Calculated properties

Q: What does DFT (r2SCAN) give for a (112̄0)-oriented surface of Nb₃S₄ (P6₃/m, no. 176) (slab: large)?
A: The DFT-r2SCAN adsorption energy of atomic hydrogen is -0.68 eV.